Calculated properties

Sr2AlNbO6 [P4/mmm]
functional: hybrid DFT (HSE06)
calculated band gap E<sub>g</sub>: 1.88 eV

AgZn<sub>5</sub> [Cmmm, orthorhombic]
functional: DFT (r2SCAN)
V/N: 14.6 A^3/atom

TaZnTl<sub>2</sub> [P4/mmm, tetragonal]
functional: DFT (LDA)
density of states N(E) averaged over approximately E<sub>F</sub> ± 0.2 eV: 0.659 states/eV per atom
mean carrier speed at the Fermi energy: 4.801 10⁵ m/s

LiAlSiGeO<sub>6</sub> [P2, monoclinic], +0.5% equibiaxial strain in (010)
functional: hybrid DFT (HSE06)
calculated band gap E<sub>g</sub>: 6.27 eV